DFT-HSE06 gives Y3AsSe2 (P-3m1) a computed E$_{gap}$ of 0.0 eV. r²SCAN+rVV10 predicts that C$_{12}$H$_{20}$S$_{6}$ (I4$_{1}$/a) has a computed E$_{gap}$ of 3.7 eV. DFT-HSE06 gives SrSn$_{3}$S$_{4}$ (Pm) a computed E$_{gap}$ of 1.6 eV. DFT-HSE06 gives Cu$_{2}$HfSeS$_{2}$ (C2/m) a computed E$_{gap}$ of 1.1 eV.